{"compound": "elemental rhodium (Rh)", "space_group": "Fm-3m, no. 225", "system": "decohesion at a (111) layer of tin atoms substituting for rhodium, 4.0 Sn atoms/nm² (1 per 4 primitive surface cells), charge-neutral supercell, cleaved between atomic layers 2.19 Å apart", "method": "RPBE on rescaled r²SCAN geometries", "remark": "not checked against measurements", "W_sep(with Sn) − W_sep(pure) per Sn atom for rigid cleavage [eV]": -0.90, "rigid-block cohesive strength estimated at the separation of maximum traction in r2SCAN [GPa]": 25.5, "relative change in maximum cleavage stress with respect to the pristine crystal, estimated at the separation where the r²SCAN traction peaks [%]": -14.3}